Calculated properties

DFT-r2SCAN predicts that tetragonal Sr$_2$Ir$_3$PdSn$_4$ (space group No. 115) has an EFG tensor eigenvalue V$_{zz}$ for Sr of 2.05 ×10²¹ V/m², a quadrupole asymmetry parameter for strontium of 0.75, an abs(C$_Q$) for Sr of 15.1 MHz, a maximum strontium nuclear quadrupole resonance (NQR) frequency of 2.41 MHz, an EFG tensor eigenvalue V$_{zz}$ for Pd of 8.60 ×10²¹ V/m² and a quadrupole asymmetry parameter for palladium of 0.00.

DFT-r2SCAN gives Hf2MoMn3 (space group R-3m) a ΔE$_f$ of -0.12 eV atom⁻¹.

DFT-r2SCAN predicts that hexagonal Y$_3$CoIn$_3$Sn$_2$ (space group No. 189) has an absolute local spin moment on Co including SOC of 1.29 μB.

DFT-r2SCAN predicts that MnGeN2 (space group Pna21) has an average volume of manganese atoms by Bader partitioning of 11.4 Å³, an average volume of germanium atoms by Bader partitioning of 8.7 Å³ and an average volume of nitrogen atoms by Bader partitioning of 13.7 Å³.

r2SCAN+U predicts that triclinic Li$_2$CeMoF$_8$ (space group No. 2) has a F 2p PDOS per atom integrated over occupied states of 5.6 and an occupied F 2p band centre relative to the VBM of -5.40 eV.

DFT-r2SCAN predicts that orthorhombic CoSbTe (space group No. 31) has a ΔE$_f$ of -0.18 eV atom⁻¹.

DFT-r2SCAN gives orthorhombic Zr$_3$CN$_2$ (space group No. 71) a plasma frequency of 6.71 eV, a square root of the mean-square Fermi velocity of 8.66 ×10⁵ m/s, a ρ$_0$ × λ of 9.97 ×10⁻¹⁶ Ω m², a lowest Drude plasma frequency of 5.86 eV, a largest principal value of ω$_p$ of 7.41 eV and a resistivity–mean free path product along the best axis of 8.60 ×10⁻¹⁶ Ω m².

DFT-r2SCAN gives orthorhombic CsPu$_3$F$_9$ (space group No. 38) a NN Pu–F separation of 2.29 Å and a NN Cs–F separation of 3.21 Å.

r2SCAN+rVV10 predicts that rhombohedral ZrCl (space group No. 166) has an optical absorption per unit volume of a small spherical particle in water between 400 and 700 nm of 11 μm²/μm³ and an optical absorption per unit volume of a small spherical particle in water between 700 and 1350 nm of 4.2 μm²/μm³.

DFT-HSE06 gives triclinic C$_{13}$H$_{15}$N$_3$O$_2$ (space group No. 2) a calculated E$_g$ (direct) of 3.39 eV and a calculated energy gap including spin-orbit interaction of 3.35 eV.

DFT-r2SCAN predicts that triclinic Ag$_5$In$_2$Sn$_2$ (space group No. 2) has a N(E$_F$) of 0.29 per eV per atom.

DFT-r2SCAN gives orthorhombic Sc$_6$SiS$_4$ (space group No. 63) a Re(ε) at 633 nm of -4.2 and an imaginary dielectric function ε$_2$(633 nm) of 8.1.

DFT-r2SCAN gives tetragonal Nb$_3$Ru$_4$Al (space group No. 123) a net spin moment of 0.08 μB/atom.

r2SCAN+rVV10 gives monoclinic FrSbCl$_4$ (space group No. 12) a b-axis hole effective mass of 0.99 m₀ and a valence-band hole effective mass at an angle of 4° to a of 19 m₀.

DFT-r2SCAN predicts that monoclinic PaVO$_4$F (space group No. 12) has an average volume of protactinium atoms by Bader partitioning of 14.8 Å³, an average volume of vanadium atoms by Bader partitioning of 8.9 Å³, an average volume of oxygen atoms by Bader partitioning of 15.7 Å³ and an average volume of fluorine atoms by Bader partitioning of 15.1 Å³.

DFT-r2SCAN gives tetragonal ScIn$_2$Al (space group No. 123) an energy width ΔE of the hyperbolic window of 0.00 eV and an avg. Im ε$_{inter}$ for λ from 800 to 2500 nm of 23.

r2SCAN+rVV10 predicts that C14H10ClN3S (space group P-1) has a distance to the convex hull of 279 meV atom⁻¹, a cohesive energy of 5.15 eV atom⁻¹ and a volumetric mass density of 1.46 g/cc.

r2SCAN+rVV10 predicts that triclinic Sr$_5$Se$_7$ (space group No. 2) has a B/G ratio of 2.26, a longitudinal elastic wave velocity (v$_l$) of 3.71 km/s, a shear wave velocity of 1.96 km/s, a Debye velocity of 2.19 km/s, a Debye temperature θ$_D$ of 207 K and a minimum lattice thermal conductivity of 0.43 W m-1 K-1.

DFT-r2SCAN gives K2HgZnF6 (space group Fm-3m) an average volume per atom of 15.6 Å³ per atom.

r2SCAN+rVV10 gives rhombohedral Rh$_3$Te$_8$ (space group No. 148) a 4d-projected local density of states at the Fermi level per eV per rhodium atom of 0.41, a 5s-projected local density of states at the Fermi level per eV per tellurium atom of 0.027 and a 5p-projected local density of states at the Fermi level per eV per tellurium atom of 0.22.

DFT-r2SCAN gives monoclinic AgRhF$_5$ (space group No. 15) an electron band mass of 2.80 m₀.

DFT-r2SCAN gives tetragonal Sc$_2$V$_3$Si$_4$ (space group No. 92) a shear modulus of 112 GPa, a Young's modulus of 267 GPa, a Poisson's ratio of 0.20, a volumetric mass density of 4.42 g/cc, a B of 146 GPa and a universal anisotropy factor A$_U$ of 0.08.

DFT-r2SCAN gives monoclinic Sc$_4$CS (space group No. 12) a mean net atomic charge of Sc from Bader analysis of 1.12 e, a mean net atomic charge of C from Bader analysis of -2.43 e and a mean net atomic charge of S from Bader analysis of -1.77 e.

DFT-r2SCAN predicts that cubic HfNi$_4$Cu (space group No. 216) has a mean net atomic charge of Hf from Bader analysis of 1.73 e, a mean net atomic charge of Ni from Bader analysis of -0.41 e and a mean net atomic charge of Cu from Bader analysis of -0.10 e.